Simulation summary

DD-PBE0 on HSE06 geometries run on polar orthorhombic HfO2 [#29], Al atom occupying a Hf lattice site paired with a vacancy on the O sublattice, charge 0, spin 1/2, on the O site with 4 Hf at a mean 2.18 Å, about C1 symmetry, nucleus: Hf with 6 O at 2.03 to 2.21 Å, with the most spin (remark: hardly checked against measurements for such a metal; the electron may be partly the host's own; the orbital term is left out, and may be large; the isotropic part lacks core polarization) finished: isotropic hyperfine coupling constant of ¹⁷⁷Hf = 148 MHz, axial part (A∥ − A_iso)/2 of the ¹⁷⁷Hf hyperfine tensor = 11.4 MHz